Calculated properties

Crystal & Symmetry & Method & Result \\
\hline
K3Mn2Br2Cl5 & I4/mmm & r²SCAN+U+rVV10 & volume 27 Å³/atom \\
BaOsCl$_6$ & R-3m & r²SCAN+rVV10 & electron density of states mass 10 m_e; effective density of conduction states at 300 K 8e+20 per cm³; distance to the next conduction band of its spin 0.00 eV; hole mass 37 m_e; hole density of states mass 21 m_e; effective density of valence states at 300 K 2.5e+21 per cm³ \\